First-principles data

triclinic CoFe3In4Ti8 (P1) / PET-OMat-S (machine-learned potential) / V/N: 16.9 A^3/atom
tetragonal GaLa5Se4 (I4/m) / GGA-PBEsol / V/N: 27.8 A^3/atom
monoclinic AgO2PS2Zn (C2) / GGA-PBEsol / V/N: 17.4 A^3/atom
monoclinic As4Au2Sr3Zn2 (C2/m) / GGA-PBEsol / V/N: 23.4 A^3/atom